Computed values

Crystal, Space group, System, Theory, Result
HfPtGa6, #166, -, DFT-HSE06, elastic stiffness coefficient c33 107.7 GPa; elastic stiffness coefficient c44 33.32 GPa; Poisson's ratio (Hill) 0.283
AlB6N7, #5, "neutral vacancy on the N sublattice (site 3 of 4), 56-atom simulation cell, with respect to the elemental phases", PET-OMat-S+D3(BJ) (machine-learned potential), E_form 5.5 eV